DFT results

Formula  Space group  System  Theory  Remark  Result
tetragonal Y3ZnN  P4/mmm, No. 123  -  DFT-PBEsol  -  density of states within about 0.4 eV of the Fermi level 0.877 states/eV per atom
Y2SnGe  Amm2  1 + 1 superlattice  DFT (r2SCAN)  -  density of states within about 0.4 eV of the Fermi level 0.484 states/eV per atom
rhombohedral Ru2CoNi2Al3  R3m, No. 160  -  hybrid DFT (HSE06)  -  density of states within about 0.4 eV of the Fermi level 0.333 states/eV per atom; spin polarisation near the Fermi level -24.47 %; largest spin moment on one atom 2.290 μB
orthorhombic Hf2IrPdSi2  Pmc21, No. 26  m/n superlattice, m = 1, n = 1  optB86b-vdW  -  density of states within about 0.4 eV of the Fermi level 0.514 states/eV per atom
trigonal Ru3Co2Ni  P3m1, No. 156  -  DFT (LDA)  -  density of states within about 0.4 eV of the Fermi level 1.084 states/eV per atom; spin polarisation near the Fermi level -22.18 %; largest spin moment on one atom 1.617 μB
cubic Fe2CoGa  F-43m, No. 216  -  LAK  -  density of states within about 0.4 eV of the Fermi level 0.767 states/eV per atom; spin polarisation near the Fermi level -61.65 %; largest spin moment on one atom 2.919 μB
trigonal BaCaHg2Ge2  P-3m1, No. 164  m/n superlattice, m = 1, n = 1  DFT (r2SCAN)  -  density of states within about 0.4 eV of the Fermi level 0.171 states/eV per atom
tetragonal YZn2AlGa  P4/nmm, No. 129  m/n superlattice, m = 1, n = 1  DFT-PBEsol  -  density of states within about 0.4 eV of the Fermi level 0.266 states/eV per atom
monoclinic Mn3Fe3Co2  P21/m, No. 11  m/n superlattice, m = 2, n = 2  hybrid DFT (HSE06)  doubtful: the average over energy may be far from the value at the Fermi level itself, and can even change the other way  density of states within about 0.4 eV of the Fermi level 0.623 states/eV per atom
Y4AgAuMg2  P4/nmm  2 + 2 superlattice  DFT-PBEsol  -  density of states within about 0.4 eV of the Fermi level 1.001 states/eV per atom
Ru4SiGe  P21/c  2 + 2 superlattice  DFT (r2SCAN)  -  density of states within about 0.4 eV of the Fermi level 0.773 states/eV per atom
trigonal Sc3Bi2Te  P-3m1, No. 164  -  DFT (LDA)  -  density of states within about 0.4 eV of the Fermi level 0.486 states/eV per atom
hexagonal Fe6RuIr  P-6m2, No. 187  m/n superlattice, m = 1, n = 1  DFT (r2SCAN)  -  density of states within about 0.4 eV of the Fermi level 1.179 states/eV per atom
orthorhombic SrNiPdGaSi  Pma2, No. 28  m/n superlattice, m = 2, n = 2  optB88-vdW  -  density of states within about 0.4 eV of the Fermi level 0.602 states/eV per atom
orthorhombic Hf2Ta2WRu  Pmm2, No. 25  m/n superlattice, m = 2, n = 2  DFT-PBEsol  -  density of states within about 0.4 eV of the Fermi level 0.910 states/eV per atom
orthorhombic Nb2V2PdIn  Cmm2, No. 35  m/n superlattice, m = 2, n = 2  vdW-DF-cx  -  density of states within about 0.4 eV of the Fermi level 0.849 states/eV per atom
Nb2Se3  P21/m  -  HSEsol+SOC  -  density of states within about 0.4 eV of the Fermi level 0.337 states/eV per atom
tetragonal ZrTiAl6  P4/nmm, No. 129  m/n superlattice, m = 2, n = 2  DFT (LDA)  -  density of states within about 0.4 eV of the Fermi level 0.330 states/eV per atom; shear modulus (Hill average) 92.34 GPa; Young's modulus (Hill average) 218.1 GPa; Poisson's ratio (Hill average) 0.181; longitudinal speed of sound in a polycrystal 7.723 km/s; transverse speed of sound in a polycrystal 4.821 km/s
monoclinic Pt3PdCoNiSi6  Pm, No. 6  -  DFT (r2SCAN)  -  density of states within about 0.4 eV of the Fermi level 0.151 states/eV per atom
Ti2TaNbBi2  P4mm  1 + 1 superlattice  DFT-PBEsol  doubtful: the average over energy may be far from the value at the Fermi level itself, and can even change the other way  density of states within about 0.4 eV of the Fermi level 0.708 states/eV per atom
tetragonal Fe2CoAl4  I4/mmm, No. 139  -  LAK  doubtful: the average over energy may be far from the value at the Fermi level itself, and can even change the other way  density of states within about 0.4 eV of the Fermi level 0.694 states/eV per atom
orthorhombic ZrTiS2  Pmma, No. 51  m/n superlattice, m = 1, n = 1  DFT (r2SCAN)  -  density of states within about 0.4 eV of the Fermi level 0.507 states/eV per atom
tetragonal La2Ni2SnSiN2  P4mm, No. 99  m/n superlattice, m = 1, n = 1  DFT-PBEsol  -  density of states within about 0.4 eV of the Fermi level 0.420 states/eV per atom; highest zone-centre vibration of the computed cell 727.5 cm⁻¹
tetragonal TiNbAl2  P4/mmm, No. 123  m/n superlattice, m = 3, n = 3  DFT (r2SCAN)  doubtful: the k-mesh, or the interpolation on it, may be too coarse  density of states within about 0.4 eV of the Fermi level 0.587 states/eV per atom